First-principles data

Compound, Space group, System, Theory, Remark, ZPL position for hole capture by a center of charge -1 [eV], Franck–Condon relaxation energy on hole trapping by the -1 charge state [eV], Mean phonon energy of the q → q + 1 hole-capture transition with q = -1 [meV], Lower-bound estimate of the Huang–Rhys parameter S for hole trapping in charge state -1, Classical hole capture barrier (q = -1) [eV], Photoluminescence peak energy for radiative recombination of a valence-band hole with the defect in charge state -1 [eV]
MgZnO2, Pmc21, "Ag on Zn's site, an ordered alloy", DD-RSH-CAM, this method missed its lab check on levels, 2.88, 0.93, 55, 16.9, 1.02, 1.95